compound	symmetry	case	method	remark	⁶¹Ni A-tensor principal value (smallest in magnitude) [MHz]	intermediate-magnitude principal value of the ⁶¹Ni hyperfine tensor [MHz]	largest-magnitude principal value of the ⁶¹Ni hyperfine tensor [MHz]	core spin-polarization part of the ⁶¹Ni Fermi contact interaction [MHz]
alpha-Al2O3	-	nickel interstitial defect, charge +3, spin 1/2, about Ci symmetry, nucleus: Ni with 6 O at 1.85 to 1.98 Å and 2 Al at 2.27 to 2.28 Å, part of the defect and with the most spin	HSE	transition-metal guests' couplings missed their lab check; much of the isotropic part may be the PAW potential's error; the orbital term is left out, and may be large	-85.8	125	139	77.0
hexagonal La2O3	P-3m1	Ni on La's site, charge -1, spin 1, about C3v symmetry, nucleus: Ni with 4 O at 2.00 to 2.03 Å, part of the defect and with the most spin	HSE	transition-metal guests' couplings missed their lab check; much of the isotropic part may be the PAW potential's error; the orbital term is left out, and may be large	48.1	48.1	51.2	87.3